Crystal; Symmetry; System; Theory; Remark; Result
monoclinic SrPtPd2As; C2/m, No. 12; point defect Mg_Sr, sublattice concentration 1/6; DFT-r2SCAN; -; density of states within about 0.4 eV of the Fermi level 0.424 states/eV per atom
ZrPtIn5; P4/mmm; Fe substituting for Pt, 1 in 4; PBEsol+DMFT; -; "largest lasting moment of a d shell in the paramagnet 0.664 μB; largest instantaneous moment of a d shell 1.898 μB"
(010) monoclinic Na2Li2NpO5 surface; Cm, No. 8; 9.0 Å thick film; HSE12s; -; calculated band gap 4.0 eV
monoclinic CaPd4Au8; C2/m, No. 12; point defect O_i (q = 0), supercell of 26 atoms; DFT (LDA); doubtful; density of states within about 0.4 eV of the Fermi level 0.398 states/eV per atom
(100) tetragonal CoSn4 surface; P4/nbm, No. 125; 9.3 Å thick film; DFT-PBEsol; -; work function 4.3 eV
monoclinic Ge6S3SeTe2; Pm, No. 6; point defect V_Ge (q = 0) (site 5 of 6), supercell of 24 atoms; DFT-PBEsol; -; "mean outward shift of the defect site's first shell of neighbours 0.037 Å; largest shift of a host atom 0.407 Å"
(010) monoclinic CdSnO3 surface; P21/m, No. 11; 8.1 Å thick film; HSEsol; -; ionization potential 6.7 eV
tetragonal NbWCr2; P4/mmm, No. 123; point defect V_Nb (q = 0), pure-element reservoirs, 32-atom supercell; DFT-r2SCAN; -; formation energy 4.9 eV
(110) tetragonal Ti5Rh4Pd surface; P4/mmm, No. 123; 8.2 Å thick film; DFT-HSE06; doubtful: it includes the strain energy of another functional's geometry; surface energy 1.9 J/m2
monoclinic AlGaSSe2; Cc, No. 9; -; DFT-PBEsol; doubtful: it relaxed to a cell whose proportions differ from the given one's by over 8%; volume 24 Å³/atom
CaZn; Pm-3m; -; optB86b-vdW; -; "density of states within about 0.2 eV of the Fermi level 0.682 states/eV per atom; mean Fermi velocity 6.120 10⁵ m/s"
orthorhombic Mn3Pt2Ni5; Pmmm, No. 47; -; DFT-r2SCAN; -; magnetic moment 1.6 μB/atom
rhombohedral ordered Ca3Mo0.5W0.5O6; R-3, No. 148; -; DD-RSH-CAM; -; calculated band gap 5.6 eV
monoclinic TiMoSe4; Cm, No. 8; two-dimensional crystal, 3 layers thick; HSE06+D3(BJ); -; density of states within about 0.2 eV of the Fermi level 0.310 states/eV per atom
rock-salt CeN; -; point defect V_Ce (q = 0), supercell of 32 atoms; DFT-r2SCAN; -; "density of states within about 0.4 eV of the Fermi level 0.807 states/eV per atom; spin polarisation near the Fermi level 54.96 %; largest spin moment on one atom 0.662 μB"
Zr5Pb3P; P63/mcm; -; DFT-r2SCAN; -; "lattice constant a 8.683 Å; lattice constant c 6.048 Å"